DFT results

Li5O5Ta (C2/m), W(Ta) center, site fraction 1/6 by GGA-PBEsol (remark: doubtful) => largest spin moment on one atom 0.339 μB
ilmenite-type nickel titanate by r²SCAN0 => largest spin moment on one atom 1.761 μB [lab value: ordered moment 2.2 μB (trigonal, for Ni, 4.2 K)]
LiNiO7P2 (C2) by HSE06 hybrid DFT => largest spin moment on one atom 0.949 μB
AlMnO3 (P-1) by PBE+U => largest spin moment on one atom 3.725 μB